First-principles data

Compound, Case, Functional, Remark, Result
the reaction HBr* → Br* + H* on Mo(110), -, harmonic transition-state theory on rev-vdW-DF2, this method missed its lab check on barriers; the saddle is mainly another motion than the bond's breaking, "log10 k_fwd (s⁻¹) at 200 °C 12.6; log10 k_fwd (s⁻¹) at 300 °C 12.8; log10 k_fwd (s⁻¹) at 400 °C 12.9; log10 of the reverse rate coefficient in s⁻¹ per surface site at 300 °C, for unit coverages of the reacting species -8.8; log10 of the reaction probability per incident gas molecule at 300 °C 0.0"
reaction Ti(N(CH3)2)* → Ti* + N(CH3)2* on Si-terminated TiSi(210) (axes b < c < a), -, harmonic transition-state theory on RPBE//rev-vdW-DF2, -, "log10 k_fwd (s⁻¹) at 200 °C 2.2; log10 k_fwd (s⁻¹) at 300 °C 4.1; log10 k_fwd (s⁻¹) at 400 °C 5.5; log10 of the reverse rate coefficient in s⁻¹ per surface site at 300 °C, for unit coverages of the reacting species 12.9"
reaction Rh(acac)* + O* → Rh(CH3C(O)CHC(CH2)O)* + OH* on Rh(111), acac: acetylacetonate, harmonic transition-state theory on r²SCAN+rVV10//rev-vdW-DF2, "the same calculation in rev-vdW-DF2 missed its lab check on barriers; the barrier may be too low, as DFT didn't follow the whole path; the slab's lower magnetic state isn't used", "common logarithm of the rate constant of the forward reaction in s⁻¹ per site, at 200 °C and unit coverages 2.1; common logarithm of the rate constant of the forward reaction in s⁻¹ per site, at 300 °C and unit coverages 3.8; common logarithm of the rate constant of the forward reaction in s⁻¹ per site, at 400 °C and unit coverages 5.0; log10 of the reverse rate coefficient in s⁻¹ per surface site at 300 °C, for unit coverages of the reacting species 0.5"
reaction Ru(C6H6)(chd)* → Ru(chd)* + C6H6* on Ru(0001) precovered with 7.5 NH per nm², "1.59 nm² cell, chd: 1,3-cyclohexadiene", harmonic transition-state theory on r²SCAN+rVV10//rev-vdW-DF2, "the same calculation in rev-vdW-DF2 missed its lab check on clean surfaces' barriers; the path may rise further; only an estimate, as no saddle converged; may be too fast, as any rise to the separated fragments isn't counted", "log10 k_fwd (s⁻¹) at 200 °C -2.7; log10 k_fwd (s⁻¹) at 300 °C -0.1; log10 k_fwd (s⁻¹) at 400 °C 1.8; log10 of the reactive sticking probability at 300 °C, assuming no blocking by the layer -8.6"
bond scission in adsorbed CH3NH2 yielding CH3NH* + H* on the Ni/Si termination of NiSi(010) (Miller indices for b < a < c), -, harmonic transition-state theory on rev-vdW-DF2, this method missed its lab check on barriers, "log10 k_fwd (s⁻¹) at 200 °C 7.4; log10 k_fwd (s⁻¹) at 300 °C 8.3; log10 k_fwd (s⁻¹) at 400 °C 9.0; log10 of the reverse rate coefficient in s⁻¹ per surface site at 300 °C, for unit coverages of the reacting species 5.3; log10 of the reaction probability per incident gas molecule at 300 °C 0.0"
elementary step Si2H6* + * → SiH3SiH2* + H* on tetragonal MoSi2(112) with Si termination, -, harmonic transition-state theory on RPBE//rev-vdW-DF2, "the reactant is unbound in this method, so this means little", log10 k_fwd (s⁻¹) at 200 °C 7.7; log10 k_fwd (s⁻¹) at 300 °C 8.4; log10 k_fwd (s⁻¹) at 400 °C 9.0
the reaction CH3C(CH2)NCH* → CH2C(CH2)NCH* + H* on Si-terminated CoSi2(111), -, harmonic transition-state theory on RPBE//rev-vdW-DF2, -, "log10 k_fwd (s⁻¹) at 200 °C -0.5; log10 k_fwd (s⁻¹) at 300 °C 1.6; log10 k_fwd (s⁻¹) at 400 °C 3.2; log10 of the reverse rate coefficient in s⁻¹ per surface site at 300 °C, for unit coverages of the reacting species 5.8"
the reaction SiBr3Cl* → SiBr3* + Cl* on Si-terminated NbSi2(10-12), -, harmonic transition-state theory on optB88-vdW//rev-vdW-DF2, "the same calculation in rev-vdW-DF2 missed its lab check on barriers; the path may rise further; only an estimate, as no saddle converged", "log10 k_fwd (s⁻¹) at 200 °C 7.7; log10 k_fwd (s⁻¹) at 300 °C 8.5; log10 k_fwd (s⁻¹) at 400 °C 9.1; log10 of the reverse rate coefficient in s⁻¹ per surface site at 300 °C, for unit coverages of the reacting species -2.6; log10 of the reaction probability per incident gas molecule at 300 °C -3.5"
reaction Ir(CH2CHCHCH2)(Cp)* → Ir(CH2CHCCH2)(Cp)* + H* on Ir(211), -, harmonic transition-state theory on optB88-vdW//rev-vdW-DF2, "the same calculation in rev-vdW-DF2 missed its lab check on barriers; the barrier may be far too high, as the path may not begin at the reactant's lowest pose", "log10 k_fwd (s⁻¹) at 200 °C 9.2; log10 k_fwd (s⁻¹) at 300 °C 10.0; log10 k_fwd (s⁻¹) at 400 °C 10.5; log10 of the reverse rate coefficient in s⁻¹ per surface site at 300 °C, for unit coverages of the reacting species -1.4; log10 of the reaction probability per incident gas molecule at 300 °C 0.0"
reaction Al(C2H5)3Cl* + Ti(N(CH3)2)2Cl* → Ti(N(CH3)2)2(C2H5)Cl* + Al(C2H5)2Cl* on Al-terminated γ-TiAl(110), -, harmonic transition-state theory on optB88-vdW//rev-vdW-DF2, the same calculation in rev-vdW-DF2 missed its lab check on barriers; DFT didn't follow the whole path, "common logarithm of the rate constant of the forward reaction in s⁻¹ per site, at 200 °C and unit coverages -0.3; common logarithm of the rate constant of the forward reaction in s⁻¹ per site, at 300 °C and unit coverages 1.9; common logarithm of the rate constant of the forward reaction in s⁻¹ per site, at 400 °C and unit coverages 3.5; log10 of the reverse rate coefficient in s⁻¹ per surface site at 300 °C, for unit coverages of the reacting species 3.0"
SiI2CH3(ads) → SiICH3(ads) + I(ads) on Si-terminated C54-phase TiSi2(111), -, harmonic transition-state theory on r²SCAN+rVV10//rev-vdW-DF2, the same calculation in rev-vdW-DF2 missed its lab check on barriers, "log10 k_fwd (s⁻¹) at 200 °C 12.0; log10 k_fwd (s⁻¹) at 300 °C 12.2; log10 k_fwd (s⁻¹) at 400 °C 12.3; log10 of the reverse rate coefficient in s⁻¹ per surface site at 300 °C, for unit coverages of the reacting species 9.9"
CH3C(O)2CHC(CH3)O* fragmentation step giving CH3C(CH)O* + CH3C(O)O* on an Cu(111) slab, -, harmonic transition-state theory on r²SCAN+rVV10//rev-vdW-DF2, the same calculation in rev-vdW-DF2 missed its lab check on barriers, "log10 k_fwd (s⁻¹) at 200 °C 9.2; log10 k_fwd (s⁻¹) at 300 °C 10.0; log10 k_fwd (s⁻¹) at 400 °C 10.5; log10 of the reverse rate coefficient in s⁻¹ per surface site at 300 °C, for unit coverages of the reacting species 0.7"